Simulation summary

PBE predicts that fluorite-type AuIn₂ (110) (t_film = 9.5 Å) has a surface formation energy of 0.51 J m-2.

PBE gives Ga₂NAs (112̄0) (R3m, rhombohedral) (t_film = 5.4 Å) a surface formation energy of 0.39 J m-2.

PET-MAD-S 1.6 (machine-learned potential) predicts that Hg₂SeTe (112̄0) (P3m1, trigonal) (t_film = 6.7 Å) has a surface formation energy of 0.17 J m-2.

LDA predicts that YTaC₂ (101̄0) (R3̄m, rhombohedral) (t_film = 3.8 Å) has a surface formation energy of 3.17 J m-2.

Experimentally, Al2O3 (phase not stated) has a mean surface energy of 0.905 J/m² (polycrystal). PBE gives the (001) surface of θ-Al2O3 (C2/m) (5.5 Å film) a surface formation energy of 0.90 J m-2.

LDA predicts that β-FeP₄ (001) (C2/c, monoclinic) (t_film = 13.7 Å) (remark: doubtful: it includes the strain energy of another functional's geometry) has a surface formation energy of 1.15 J m-2.

LDA gives HfTaN₂ (112̄0) (P6̄m2, hexagonal) (t_film = 6.0 Å) (remark: doubtful: it includes the strain energy of another functional's geometry) a surface formation energy of 3.08 J m-2.

PBEsol gives TiAl₂ (100) (Cmmm, orthorhombic) (t_film = 11.8 Å) (remark: doubtful: it includes the strain energy of another functional's geometry) a surface formation energy of 1.93 J m-2.